DFT results

HSE06+BSE gives NaAlS2 (I-42d) a 589 nm refractive index with excitonic contributions included of 2.203. PBEsol gives Sc3MnPd4 (P4/mmm) a calculated electronic band gap of 0.00 eV. HSE06 predicts that HgPbF6 (R-3) (with the lattice vectors of HgCrF6) has a calculated electronic band gap of 3.17 eV. PBEsol predicts that ZrNbGaC (P3m1) (P3m1 configuration, 33% heteroatomic pairs) has an E_form of -0.72 eV/atom.